Calculated properties

Within r²SCAN+rVV10, rhombohedral In$_3$Te$_4$ [R-3m, #166] is found to have a density of states within about 0.4 eV of the Fermi level of 0.204 states/eV per atom.
A neutral vacant Ga site (Va$_\text{Ga}$) in trigonal RuGa$_2$Al$_6$ [P31m, #157] (27-atom cell) was studied in r²SCAN, where its density of states within about 0.4 eV of the Fermi level equals 0.326 states/eV per atom.
Within vdW-DF-cx, a neutral H interstitial in Hf6O [R-3] (28-atom cell) is found to have a density of states within about 0.4 eV of the Fermi level of 0.623 states/eV per atom.
Within HSE06, a neutral Ga antisite on the Mg site (Ga$_\text{Mg}$) (13-fold site) in tetragonal Mg$_4$GaSn$_3$ [P4/mmm, #123] (32-atom cell) (remark: doubtful) is found to have a density of states within about 0.4 eV of the Fermi level of 0.389 states/eV per atom.
Within HSE06, HfTi2Ga2 [P4/mbm] is found to have a density of states within about 0.4 eV of the Fermi level of 0.712 states/eV per atom, a shear modulus (Hill average) of 90.65 GPa, a Young's modulus (Hill average) of 220.4 GPa, an elastic constant C11 of 253.3 GPa, an elastic constant C12 of 62.60 GPa and an elastic constant C13 of 85.72 GPa.
Within r²SCAN, a neutral Pd antisite on the Al site (Pd$_\text{Al}$) (14-fold site) in tetragonal Pd$_4$CuAl$_3$ [P4/mmm, #123] (32-atom cell) is found to have a density of states within about 0.4 eV of the Fermi level of 0.331 states/eV per atom.
Within HISS, a neutral Sn interstitial (Sn$_\text{i}$) in monoclinic Pd$_3$NiSn$_6$ [P2$_1$/c, #14] (40-atom cell) is found to have a density of states within about 0.4 eV of the Fermi level of 0.304 states/eV per atom.
Within r²SCAN, Pt substituting for Ni in Hf3Fe2Ni [P4/mmm] (1 in 4) (remark: doubtful: the average over energy may be far from the value at the Fermi level itself, and can even change the other way) is found to have a density of states within about 0.4 eV of the Fermi level of 0.697 states/eV per atom.
La4Ni3O8 [I4/mmm] was studied in BLYP, where its density of states within about 0.4 eV of the Fermi level equals 0.351 states/eV per atom.
C at the N position (C$_\text{N}$) in Ti$_2$GaN MAX phase (12.5% C) was studied in PBEsol, where its density of states within about 0.4 eV of the Fermi level equals 0.418 states/eV per atom.
N at the S position (N$_\text{S}$) (site 4 of 4) in hexagonal TaWV$_2$S$_8$ [P-6m2, #187] (1 in 24) was studied in HSE06+D3(BJ) (remark: doubtful: the run may have ended in a false, metastable or unconverged electronic or spin state), where its density of states within about 0.4 eV of the Fermi level equals 0.177 states/eV per atom, its spin polarisation near the Fermi level equals 0.34 % and its net spin moment of the cell equals 6.367 μB.
Within SG4, a neutral vacant Zr site (Va$_\text{Zr}$) (3-fold site) in monoclinic Zr$_4$ZnO$_2$ [P2$_1$/m, #11] (28-atom cell) is found to have a density of states within about 0.4 eV of the Fermi level of 0.488 states/eV per atom.
A neutral vacant Ge site (Va$_\text{Ge}$) in orthorhombic YRhGe [Pnma, #62] (24-atom cell) was studied in r²SCAN, where its density of states within about 0.4 eV of the Fermi level equals 0.537 states/eV per atom.
Within rMS-RPBEl, triclinic Sc$_3$S$_4$ [P-1, #2] is found to have a density of states within about 0.4 eV of the Fermi level of 0.296 states/eV per atom.
Within LAK, a neutral Al antisite on the Ti site (Al$_\text{Ti}$) in cubic Ti$_6$Ru$_7$Al$_{16}$ [Fm-3m, #225] (29-atom cell) is found to have a density of states within about 0.4 eV of the Fermi level of 0.445 states/eV per atom.
A neutral interstitial H atom (H$_\text{i}$) in tetragonal Mg$_2$ScPd$_3$ [P4/mmm, #123] (24-atom cell) was studied in PBEsol, where its density of states within about 0.4 eV of the Fermi level equals 0.430 states/eV per atom.
A neutral O vacancy (next to 1 Nb and 1 Sc) in Ba3ScNb2O9 [P-3m1] (30-atom cell) was studied in PBEsol, where its density of states within about 0.4 eV of the Fermi level equals 0.296 states/eV per atom.
Si substituting for Ga in PtAuGa2 [P-3m1] (8.33% Si) was studied in PBEsol, where its density of states within about 0.4 eV of the Fermi level equals 0.369 states/eV per atom.
Within HSE06, a neutral vacant C site (Va$_\text{C}$) in tetragonal YFeC [P4$_2$/mmc, #131] (24-atom cell) is found to have a density of states within about 0.4 eV of the Fermi level of 0.342 states/eV per atom, a spin polarisation near the Fermi level of -29.27 %, a net spin moment of the cell of 19.21 μB and a largest spin moment on one atom of 2.939 μB.
Within PBEsol, hafnium zirconium gold nitride (HfZr2AuN) [No. 123] is found to have a density of states within about 0.4 eV of the Fermi level of 0.644 states/eV per atom, a shear modulus (Hill average) of 83.58 GPa, a Young's modulus (Hill average) of 216.9 GPa, an energy of mixing from Hf3AuN and Zr3AuN in the Pm-3m structure of -0.830 meV/atom, a Poisson's ratio (Hill average) of 0.297 and a longitudinal speed of sound in a polycrystal of 5.088 km/s.
A neutral Ca vacancy (site 1 of 2) in Ca8As5S [I-4] (28-atom cell) was studied in SOGGA, where its density of states within about 0.4 eV of the Fermi level equals 0.037 states/eV per atom.
Within r²SCAN, tetragonal BaYCo$_4$P$_4$ [P4/mmm, #123] (remark: doubtful: the cells may be in different spin or electronic states, so their differences needn't come from the stated change) is found to have a density of states within about 0.4 eV of the Fermi level of 0.721 states/eV per atom.
A neutral Ni antisite on the Fe site (Ni$_\text{Fe}$) in rhombohedral Fe$_3$PtNi$_4$ [R-3m, #166] (32-atom cell) was studied in HISS (remark: doubtful: the cells may be in different spin or electronic states, so their differences needn't come from the stated change), where its density of states within about 0.4 eV of the Fermi level equals 0.177 states/eV per atom, its spin polarisation near the Fermi level equals -9.19 %, its net spin moment of the cell equals 51.09 μB and its largest spin moment on one atom equals 3.452 μB.
A neutral Al antisite on the Co site (Al$_\text{Co}$) in tetragonal ScCo$_4$Al$_8$ [I4/mmm, #139] (26-atom cell) was studied in r²SCAN, where its density of states within about 0.4 eV of the Fermi level equals 0.511 states/eV per atom.